| Formula | Space group | System | Functional | Result |
|---|---|---|---|---|
| As1 K3 O9 Ta2 | P-3m1 | - | r2SCAN+D3(BJ)-ATM | electron effective mass m* 0.70 m0 |
| Ag2 Ni5 Pd3 | C2 | - | GAM | average volume per atom 14.3 A^3/atom |
| Au3PS4 | Pmn21 | - | HSE06 | density ρ 6.045 g/cm³; mean NN distance 2.152 Å; a-axis lattice constant 8.476 Å; length of lattice vector b 7.684 Å; cell length c 6.328 Å; average Au-site bond length (4 nearest neighbors) 2.709 Å |
| Nb1 S4 Te2 W2 | Cm | external pressure of 1.5 GPa | rVV10 | average volume per atom 20.9 A^3/atom |